formula  theory  closest C(ads)–Mo(surf) contact [Å]  closest O(ads)–Mo(surf) contact [Å]  closest H(ads)–Mo(surf) contact [Å]  maximum C–C bond distance in the adsorbate [Å]  adsorbate C–O bond length [Å]  longest C–H bond in the adsorbed species [Å]
CH3CHC(C)O adsorbed on Mo(321)  rev-vdW-DF2  2.08  1.99  2.11  1.50  1.36  1.16